Computed values

With r2SCAN+U, we obtain for Ba1 Cs2 O7 U2 in I4/mmm a volume of 19.2 Å³ per atom.
Calculations on Cu1 F6 Pd2 in C2/m with r²SCAN yield a net moment of 0.00 μB per atom.
With r2SCAN+rVV10, we obtain for As4 Si1 V4 in P4/mmm an energy of formation of -0.22 eV per atom.
Calculations on In4 Te9 Zn3 in C2 with r2SCAN+rVV10 yield a shear modulus of 18 GPa and a Young's modulus of 45 GPa.
With r2SCAN+DMFT at 600 K with a fixed double counting, we obtain for CoPd in Cmcm a magnetic ions' share of the states at the poorer edge of the gap by DMFT, taken as 0 if there is no gap or a wide band sets it of 0.00 %.
With r²SCAN, we obtain for Li1 O2 Sc1 in R3̄m a density of 3.44 g/cm³, an energy above competing phases of 44 meV/atom and a cohesive energy of 6.03 eV/atom.
With r²SCAN, we obtain for the (011̄8) surface of C5 Ta1 W4 in R3m a surface energy of 3.13 J/m².
Calculations on Hg1 Na1 P1 in P6₃/mmc with r²SCAN yield an energy of formation of -0.29 eV per atom.
With r²SCAN, we obtain for Al1 N4 Ta1 Ti1 in Pmma an energy of formation of -1.42 eV per atom.
With r2SCAN+U, we obtain for Mn2VO6 in P42/mnm an energy of formation of -2.07 eV per atom.
With r²SCAN, we obtain for the (112) surface of VNiSi in Pnma a work function of 4.72 eV.
Calculations on CoTi2WN5 in P1 with r²SCAN (remark: the magnetic order is undecided) yield a largest atomic moment of 1.84 μB, a magnetisation of 0.24 T and a size of the spin polarisation at Fermi level of 69 %.
With r²SCAN, we obtain for Al1 As1 F8 in P1̄ a shear modulus of 18 GPa and a Young's modulus of 40 GPa.
With r2SCAN+U, we obtain for Cu4 Fe1 O6 Ti1 in C2/m a net moment of 0.00 μB per atom.
Calculations on Ga1 Ir2 Mn1 in P4/mmm with GGA-PBEsol yield a bulk modulus of 250 GPa.
Calculations on Be2 W1 in P6/mmm with r²SCAN yield a volume of 10.1 Å³ per atom.
Calculations on Be5 Mn2 Nb4 Si1 in Amm2 with r²SCAN yield an energy of formation of -0.27 eV per atom.
Calculations on Zn2Co3IrS8 in P-43m with r²SCAN yield a volume of 16.3 Å³ per atom.
Calculations on LaGaWO6 in P21/c with r²SCAN yield a volume of 14.1 Å³ per atom.
With r²SCAN, we obtain for Fe5Ga2Si in I4/mmm a net moment of 0.00 μB per atom.
With r2SCAN+rVV10, we obtain for La2 S6 Ti1 W1 in P1̄ (without spin polarization) a volume of 19.6 Å³ per atom.
Calculations on Ti(CO3)2 in R-3 with r2SCAN+rVV10 yield a net moment of 0.00 μB per atom.
With r²SCAN, we obtain for the (0 1 1) surface of Fe5 Mn2 in P1̄ a work function of 4.59 eV.
Calculations on Hf1 N3 Sn1 Y1 in P2₁/m with r2SCAN+rVV10 yield an energy of formation of -1.38 eV per atom.